## monoclinic Y2HfO5 (space group C2/c)
r2SCAN meta-GGA results
maximum polar-mode LO frequency ωLO: 708 1/cm

## WN2 (space group Fd-3m)
r2SCAN meta-GGA results
maximum polar-mode LO frequency ωLO: 1076 1/cm

## tetragonal Cs3TiF7 (space group P4/mbm)
r2SCAN meta-GGA results
maximum polar-mode LO frequency ωLO: 637 1/cm

## CuAl3As2Se2 (space group P-4m2)
r2SCAN meta-GGA results
maximum polar-mode LO frequency ωLO: 405 1/cm